rock-salt SnSe, ε_[001] = +1.5%, uniaxial | LDA (remark: without LO-TO splitting) | maximum zone-center phonon frequency (no LO-TO splitting): 52 cm-1
Al4PAsSb2 (Cm), (100)-plane biaxial strain: +2% | PBE+D3(BJ) (remark: without LO-TO splitting) | maximum zone-center phonon frequency (no LO-TO splitting): 408 cm-1